Calculated properties

compound; space group; system; theory; result
GaPd₆Sb; P4/mmm; 121Sb nuclear gamma resonance (NGR) spectrum; r²SCAN; "isomer shift against InSb (Sb) 0.31 mm/s; quadrupole coupling (Sb) -0.65 mm/s; field gradient Vzz (Sb) 1.49 ×10²¹ V/m²; field gradient's asymmetry (Sb) 0.00"
AuSbO3; C2/m; 121Sb Mössbauer spectrum; r²SCAN; "isomer shift against InSb (Sb) 7.41 mm/s; quadrupole coupling (Sb) -3.33 mm/s; field gradient Vzz (Sb) 7.59 ×10²¹ V/m²; field gradient's asymmetry (Sb) 0.78"
Mn₂RaSb₂; I4/mmm; 121Sb nuclear gamma resonance (NGR) spectrum; r²SCAN+rVV10; "isomer shift against InSb (Sb) 1.25 mm/s; quadrupole coupling (Sb) 0.37 mm/s; field gradient Vzz (Sb) -0.84 ×10²¹ V/m²; field gradient's asymmetry (Sb) 0.00"
IrSbTe; P2₁3; 121Sb nuclear gamma resonance (NGR) spectrum; r²SCAN; "isomer shift against InSb (Sb) 0.22 mm/s; quadrupole coupling (Sb) -13.61 mm/s; field gradient Vzz (Sb) 31.0 ×10²¹ V/m²; field gradient's asymmetry (Sb) 0.00"
Ni₂CaSb₂; I4/mmm; 121Sb nuclear gamma resonance (NGR) spectrum; r²SCAN; "isomer shift against InSb (Sb) 1.39 mm/s; quadrupole coupling (Sb) -8.93 mm/s; field gradient Vzz (Sb) 20.4 ×10²¹ V/m²; field gradient's asymmetry (Sb) 0.00"
TiVSb; I4/mmm; 121Sb Mössbauer spectrum; r²SCAN; "isomer shift against InSb (Sb) 2.40 mm/s; quadrupole coupling (Sb) 0.69 mm/s; field gradient Vzz (Sb) -1.56 ×10²¹ V/m²; field gradient's asymmetry (Sb) 0.00"
Cu4AuSb; F-43m; 121Sb Mössbauer spectrum; r²SCAN; "isomer shift against InSb (Sb) -1.84 mm/s; quadrupole coupling (Sb) 0.00 mm/s"
Pd₄La₂Ge₃Sb; P4̄m2; 121Sb nuclear gamma resonance (NGR) spectrum; r²SCAN; "isomer shift against InSb (Sb) 0.52 mm/s; quadrupole coupling (Sb) 7.59 mm/s; field gradient Vzz (Sb) -17.3 ×10²¹ V/m²; field gradient's asymmetry (Sb) 0.00"